First-principles data

InAsP (P content 68.75%)–InGaAs (In content 37.5%) heterointerface, strained to InP (110) by HSE06 + SOC => electron barrier from the first layer into the second -0.212 eV, hole barrier from the first layer into the second -0.256 eV, calculated first layer's gap 1.04 eV, calculated second layer's gap 0.575 eV
MgS/Si0.125Ge0.875 on GaAs(110) by HSE06 + SOC (remark: this method failed a lab check: barrier for electrons) => electron barrier from the first layer into the second -0.537 eV
β-In0.25Ga1.75O3/β-Al0.25In0.25Ga1.5O3 on β-Al0.25Ga1.75O3(001) by a dielectric-dependent hybrid + SOC => electron barrier from the first layer into the second 0.170 eV, calculated first layer's gap 4.90 eV, calculated second layer's gap 5.08 eV
InGaAs (In content 56.25%)–InAlSb (In content 37.5%) heterointerface, strained to InAs (001) by HSE06 + SOC => electron barrier from the first layer into the second 1.27 eV, hole barrier from the first layer into the second -0.337 eV, calculated first layer's gap 0.208 eV, calculated second layer's gap 1.14 eV
AlGaSb (Al content 93.75%)–InGaSb (In content 25%) heterointerface, strained to InAs₀.₆₂₅Sb₀.₃₇₅ (001) by HSE06 + SOC => electron barrier from the first layer into the second -0.662 eV, hole barrier from the first layer into the second -0.414 eV, calculated first layer's gap 1.33 eV, calculated second layer's gap 0.250 eV
CaHfO₃–BaSn₀.₇₅Ti₀.₂₅O₃ heterointerface, strained to KNbO₃ (001) by a dielectric-dependent hybrid + SOC (remark: this method failed a lab check: barrier for electrons) => electron barrier from the first layer into the second -2.03 eV
Al0.375Ga0.625N/Al0.25Ga0.75N on GaN(0001) by HSE06 + SOC => electron barrier from the first layer into the second -0.142 eV, calculated first layer's gap 3.88 eV, calculated second layer's gap 3.68 eV
β-Al0.25In0.5Ga1.25O3/β-Ga2O3 on β-Ga2O3(010) by a dielectric-dependent hybrid + SOC => electron barrier from the first layer into the second 0.306 eV, calculated first layer's gap 4.58 eV, calculated second layer's gap 5.04 eV
AlAsP (P content 50%)–In₀.₀₆₂₅Ga₀.₉₃₇₅As₀.₅P₀.₅ heterointerface, strained to AlAs₀.₅P₀.₅ (001) by HSE06 + SOC => electron barrier from the first layer into the second 0.406 eV, hole barrier from the first layer into the second -0.596 eV, calculated first layer's gap 2.06 eV, calculated second layer's gap 1.87 eV
In₀.₁₈₇₅Al₀.₁₂₅Ga₀.₆₈₇₅As₀.₅P₀.₅–GaAsP (P content 18.75%) heterointerface, strained to GaAs (001) by HSE06 + SOC => electron barrier from the first layer into the second -0.111 eV, hole barrier from the first layer into the second -0.207 eV, calculated first layer's gap 1.78 eV, calculated second layer's gap 1.46 eV
AlAs–Ge heterointerface, strained to GaAs₀.₅P₀.₅ (110) by HSE06 + SOC (remark: this method failed a lab check: barrier for electrons) => electron barrier from the first layer into the second 0.132 eV [experiment: the interface of Ge with AlAs: conduction band offset = 0.55 eV (AlAs's edge is the higher, 300 K)]
GaAsSb (Sb content 12.5%)–In₀.₁₂₅Al₀.₁₂₅Ga₀.₇₅As heterointerface, strained to GaAs (001) by HSE06 + SOC => electron barrier from the first layer into the second 0.00426 eV, hole barrier from the first layer into the second 0.219 eV, calculated first layer's gap 1.06 eV, calculated second layer's gap 1.28 eV
ZnS0.125Te0.875/Hg0.4375Cd0.4375Mg0.125S0.6875Se0.125Te0.1875 on InP(001) by HSE06 + SOC => electron barrier from the first layer into the second -1.60 eV, hole barrier from the first layer into the second 0.464 eV, calculated first layer's gap 1.95 eV, calculated second layer's gap 0.812 eV
ZnCdSe (Zn content 50%)–Hg₀.₂₅Cd₀.₆₂₅Mg₀.₁₂₅S heterointerface, strained to Zn₀.₇₅Cd₀.₂₅Se (001) by HSE06 + SOC => electron barrier from the first layer into the second -0.434 eV, hole barrier from the first layer into the second 0.514 eV, calculated first layer's gap 1.73 eV, calculated second layer's gap 1.81 eV
In0.5Ga0.5P/Al0.5Ga0.5As0.75P0.25 on GaAs(001) by HSE06 + SOC => electron barrier from the first layer into the second 0.0847 eV, hole barrier from the first layer into the second -0.125 eV, calculated first layer's gap 1.94 eV, calculated second layer's gap 1.90 eV
In₀.₉₃₇₅Ga₀.₀₆₂₅As₀.₉₃₇₅Sb₀.₀₆₂₅–InAlAs (In content 50%) heterointerface, strained to InAs (001) by HSE06 + SOC => electron barrier from the first layer into the second 0.639 eV, hole barrier from the first layer into the second 0.187 eV, calculated first layer's gap 0.202 eV, calculated second layer's gap 1.03 eV
GaAs–Al₀.₅₆₂₅Ga₀.₄₃₇₅As₀.₆₂₅Sb₀.₃₇₅ heterointerface, strained to GaAs (001) by HSE06 + SOC => electron barrier from the first layer into the second 0.267 eV, hole barrier from the first layer into the second -0.300 eV, calculated first layer's gap 1.30 eV, calculated second layer's gap 1.27 eV
SiGe (Ge content 84.375%)–SiGe (Ge content 21.875%) heterointerface, strained to Si₀.₅Ge₀.₅ (001) by HSE06 + SOC => electron barrier from the first layer into the second -0.446 eV, hole barrier from the first layer into the second 0.522 eV, calculated first layer's gap 0.794 eV, calculated second layer's gap 0.870 eV
HgZnS (Hg content 56.25%)–MgS heterointerface, strained to GaAs (001) by HSE06 + SOC => electron barrier from the first layer into the second 1.78 eV, hole barrier from the first layer into the second 1.35 eV, calculated first layer's gap 1.40 eV, calculated second layer's gap 4.53 eV
Si/Ge0.9375Sn0.0625 on Si0.21875Ge0.78125(001) by HSE06 + SOC => electron barrier from the first layer into the second 0.685 eV, hole barrier from the first layer into the second -0.769 eV, calculated first layer's gap 0.610 eV, calculated second layer's gap 0.525 eV
CaSnO₃–Ba₀.₅Sr₀.₅TiO₃ heterointerface, strained to Ba₀.₅Sr₀.₅TiO₃ (001) by a dielectric-dependent hybrid + SOC (remark: this method failed a lab check: barrier for electrons) => electron barrier from the first layer into the second -0.645 eV
SrZrO₃–PbSnO₃ heterointerface, strained to SrZrO₃ (001) by a dielectric-dependent hybrid + SOC (remark: this method failed a lab check: barrier for electrons) => electron barrier from the first layer into the second -1.92 eV
LaGaO₃–K₀.₅Ag₀.₅TaO₃ heterointerface, strained to BaTiO₃ (001) by a dielectric-dependent hybrid + SOC (remark: this method failed a lab check: barrier for electrons) => electron barrier from the first layer into the second -1.66 eV
Zn0.375Cd0.625Se/CdSe on CdSe(001) by HSE06 + SOC => electron barrier from the first layer into the second -0.186 eV, hole barrier from the first layer into the second 0.0930 eV, calculated first layer's gap 1.48 eV, calculated second layer's gap 1.39 eV